Calculated properties

| formula | symmetry | case | functional | result |
|---|---|---|---|---|
| Ba3Sr2CaTe6 | C2/m, monoclinic | electron carriers | r²SCAN+SOC | Seebeck coefficient at 600 K (doping 1e+18 per cm³) -577 μV/K; Seebeck coefficient at 600 K (doping 1e+19 per cm³) -380 μV/K; Seebeck coefficient at 600 K (doping 1e+20 per cm³) -191 μV/K; Seebeck coefficient at 600 K (doping 1e+21 per cm³) -57 μV/K |
| ScAlSe3 | Ama2, orthorhombic | electron carriers | r²SCAN+SOC | Seebeck coefficient at 600 K (doping 1e+18 per cm³) -689 μV/K; Seebeck coefficient at 600 K (doping 1e+19 per cm³) -491 μV/K; Seebeck coefficient at 600 K (doping 1e+20 per cm³) -297 μV/K; Seebeck coefficient at 600 K (doping 1e+21 per cm³) -129 μV/K |
| SrMg(SO4)2 | R-3, rhombohedral | electron carriers | HSE06+SOC | Seebeck coefficient at 600 K (doping 1e+18 per cm³) -487 μV/K; Seebeck coefficient at 600 K (doping 1e+19 per cm³) -292 μV/K; Seebeck coefficient at 600 K (doping 1e+20 per cm³) -119 μV/K |
| Sn(PF6)F | P1, triclinic | electron carriers | HSE06+SOC | Seebeck coefficient at 600 K (doping 1e+18 per cm³) -661 μV/K; Seebeck coefficient at 600 K (doping 1e+19 per cm³) -463 μV/K; Seebeck coefficient at 600 K (doping 1e+20 per cm³) -270 μV/K; Seebeck coefficient at 600 K (doping 1e+21 per cm³) -108 μV/K |